First-principles data

compound, symmetry, system, functional, remark, "mean initial-state Mo 3d binding energy shift of 3 atoms at 2.5 Å from the defect centre, relative to the pristine crystal [eV]", S 2p EB(defective) − EB(pristine) in the initial-state picture for an atom 3.1 Å from the defect centre [eV], "mean initial-state S 2p binding energy shift of 6 atoms at 3.2 Å from the defect centre, relative to the pristine crystal [eV]", "mean initial-state S 2p binding energy shift of 3 atoms at 3.5 Å from the defect centre, relative to the pristine crystal [eV]", "mean initial-state Mo 3d binding energy shift of 2 atoms at 4.0 Å from the defect centre, relative to the pristine crystal [eV]", "mean initial-state S 2p binding energy shift of 4 atoms at 4.5 Å from the defect centre, relative to the pristine crystal [eV]"
2H-MoS2, P63/mmc, "chlorine on the sulfur site (Cl_S), 2H structure, lattice parameters fixed at measured values, net charge +1", r2SCAN, "such values missed their lab check, which had only other elements", 0.63, 0.47, 0.42, 0.17, 0.39, 0.45